| Crystal | Space group | Method | Remark | Average bond length from Co to its 8 closest atoms [Å] | Average bond length from Ni to its 8 closest atoms [Å] |
|---|---|---|---|---|---|
| Cr16CoNi | C2/m | DFT-r2SCAN | doubtful | 2.454 | 2.465 |